{"compound": "Rh4Bi4Se3S", "space_group": "No. 146", "method": "PET-OMat-S+D3(BJ) (machine-learned potential)", "bulk modulus [GPa]": 116}
{"compound": "KSbTe2", "space_group": "No. 15", "method": "DFT-PBEsol", "bulk modulus [GPa]": 12}
{"compound": "YScF6", "space_group": "No. 225", "method": "SevenNet-0 (machine-learned potential)", "bulk modulus [GPa]": 84}
{"compound": "MnIrCoGe", "space_group": "No. 216", "method": "PET-OMat-S (machine-learned potential)", "bulk modulus [GPa]": 186}